## monoclinic ZrO2 (space group P21/c), Ca on Zr's site next to Si on Zr's site, charge -2, C1 symmetry
HSE06 at r2SCAN's lattice results
mean distance from Si to 3 O neighbours (for the defect's Si): 1.648 Å

## gaseous TaCl4(OAc), name: (acetato)tetrachlorotantalum
G0W0@ωB97X-D3(BJ)//ωB97X-D3(BJ) results
remark: not checked against measurements
binding energy of occupied level 1 (counted from the highest, with levels of like energy grouped): 11.2 eV
binding energy of occupied level 2 (counted from the highest, with levels of like energy grouped): 11.3 eV
binding energy of occupied level 3 (counted from the highest, with levels of like energy grouped): 11.6 eV
binding energy of occupied level 4 (counted from the highest, with levels of like energy grouped): 12.1 eV
binding energy of occupied level 5 (counted from the highest, with levels of like energy grouped): 12.2 eV
binding energy of occupied level 6 (counted from the highest, with levels of like energy grouped): 12.4 eV

## Si(100)-(2×1), with one NH2 and one H on each dimer, and every NH2 on the same side of the row, surface N atom (bonded to H and Si, and to In of the adsorbate; level with the adsorbate-free surface's top heavy atom) beside the adsorbed product of the step N-H* + InMe3 → N-InMe2* + CH4, coverage 0.85 per nm²
r2SCAN on r2SCAN+rVV10 geometries results
remark: the product may have lower forms
Bader charge of N (ground state): -1.76 e
Bader charge of N (with the core hole, counting its charge): -1.46 e

## OsSi (space group Pm-3m), free-standing 1.78 nm thick (111) film, 21 atomic layers, both faces Si-terminated, 300 K, current along [10-1]
PBEsol + non-self-consistent spin-orbit coupling on rescaled r2SCAN geometries results
remark: not checked against measurements
ballistic conductance per width: 9.12 G₀/nm
ballistic conductance per cross-sectional area: 0.397 ×10¹⁵ S/m²
ratio to the bulk's ballistic conductance per area: 1.16
ratio to the bulk's conductivity (at the same constant relaxation time): 0.693

## gaseous VEt3(OH), name: triethyl(hydroxo)vanadium
binary-encounter-Bethe (BEB) theory on G0W0 levels//ωB97X-D3(BJ) results
remark: not checked against measurements
total electron-impact ionization cross section at 50 eV: 24.1 Å²
total electron-impact ionization cross section at 70 eV: 25.5 Å²
total electron-impact ionization cross section at 100 eV: 24.8 Å²
total electron-impact ionization cross section at 200 eV: 19.8 Å²
total electron-impact ionization cross section at 500 eV: 11.7 Å²
total electron-impact ionization cross section at 1000 eV: 7.11 Å²

## oxygen vacancy with F added, close to the interface between Al<sub>2</sub>O<sub>3</sub> and As-terminated In<sub>0.5</sub>Ga<sub>0.5</sub>As(001), depth 1.8 Å into a-Al<sub>2</sub>O<sub>3</sub> above interface 1, the upper In<sub>0.5</sub>Ga<sub>0.5</sub>As(001) face with As termination
HSE06 hybrid DFT results
remark: one site in one model
net spin moment (charge state -1): 0.00 μB
length of the F atom's shortest bond, to Al (charge state -1): 1.834 Å
intrinsic atomic orbital (IAO) charge of the F atom (charge state -1): -0.49 e

## Pb(C<sub>6</sub>H<sub>6</sub>O<sub>7</sub>)(H<sub>2</sub>O)<sub>5</sub>(aq) = Pb(C<sub>6</sub>H<sub>5</sub>O<sub>7</sub>)(H<sub>2</sub>O)<sub>2</sub>⁻ + 3 H<sub>2</sub>O + H⁺, ligand, in any protonation state: citrate
r2SCAN-D4/SMD//B3LYP-D4 with no outer waters and a literature proton hydration energy results
remark: the same calculation in ωB97M-V/SMD missed its lab check; the method's mean absolute error on like measurements is 4.0 log units
pKa at 25 °C: 1.4

## gallium monoarsenide (GaAs), substitutional Cu impurity at the Ga site adjacent to a H interstitial defect, net spin moment: 1 μB for charge 0, 0 μB for charge -1
r2SCAN meta-GGA results
remark: depends on the cell's size; from an extrapolated curve; such barriers missed their lab check, and real ones can be far lower
classical capture barrier from the configuration-coordinate curves (hole capture at charge -1): 0.06 eV

## WO<sub>2</sub>(ads) → WO(ads) + O(ads) on tetragonal WSi<sub>2</sub>(112) (Si termination, Si precoverage 16.9 nm⁻²), lateral cell area: 1.24 nm²
rev-vdW-DF2 results
remark: this method missed its lab check on clean surfaces' barriers; the surface itself rearranges; the layer rearranges into a lower form than its reference; the layer has a lower arrangement that the search missed
reverse activation barrier from the separately adsorbed products: 1.07 eV

## Si<sub>2</sub>Cl<sub>6</sub> adsorbed on Si-terminated IrSi(011) (axes b < a < c) with 19.1 Ir per nm² adsorbed beforehand, lateral cell area: 1.57 nm²
rev-vdW-DF2 results
remark: the surface itself rearranges
net Bader charge on the adsorbate: 0.10 e
work function change on adsorption: -0.75 eV
highest harmonic wavenumber of the adsorbate: 584 cm-1

## Ga<sub>2</sub>O<sub>3</sub> (amorphous), O atom (bonded to 3 Ga; 2.73 Å from the defect) at an O vacancy with one H 2.4 Å away (charge -1; as H on metal; the missing O was bonded to 4 Ga; the metals nearest to the vacant site are Ga at 1.2 Å, Ga at 1.5 Å, Ga at 3.2 Å, Ga at 3.4 Å and Ga at 3.4 Å)
HSE06 on r2SCAN geometries results
remark: such values missed their lab check; a learned potential made the glass; metals trap two of the electrons
quadrupole coupling C_Q of ¹⁷O: 7.04 MHz

## a-InGaO (In:Ga = 1:1), In atom (with a share of the trapped electrons; neighbours O at 2.12 and 2.22 Å; nearest metal Ga at 3.09 Å; 2.48 Å from the defect) at an O vacancy holding one H (charge -1; as H on metal; the missing O was bonded to 2 In and 1 Ga; nearest metals Ga at 1.9 Å, In at 2.3 Å, In at 2.5 Å, In at 3.6 Å and Ga at 3.7 Å)
LAK on r2SCAN geometries results
remark: such values missed their lab check, which had only other elements; a learned potential made the glass; it may ionize in a larger cell; metals trap two of the electrons, and in HSE06 such forms are almost never as stable as charge +1; the sign means little, as η is near 1
quadrupole coupling C_Q of ¹¹⁵In: 360 MHz
field-gradient asymmetry η: 0.90